formula & space group & case & functional & result \\
\hline
InGaPAs & P3m1, no. 156 & - & SevenNet-l3i5 (machine-learned potential) & lowest optical phonon at the zone centre (negative if imaginary) 69.90 cm⁻¹ \\
SrGeCl$_6$ & Fm-3m, no. 225 & - & DFT-r2SCAN & lowest optical phonon at the zone centre (negative if imaginary) -52.48 cm⁻¹; mean electronic relative permittivity 2.590; long-wavelength refractive index (mean over directions) 1.609; birefringence (extraordinary less ordinary index) 0.000 \\
Re$_4$S$_4$Te$_3$Se & R3m, no. 160 & (0001) in-plane biaxial strain of +1%, no out-of-plane cell relaxation & DFT-PBEsol & lowest optical phonon at the zone centre (negative if imaginary) 86.60 cm⁻¹ \\
GaSb$_2$BAs$_4$ & P3m1, no. 156 & - & rev-vdW-DF2 & lowest optical phonon at the zone centre (negative if imaginary) -31.23 cm⁻¹ \\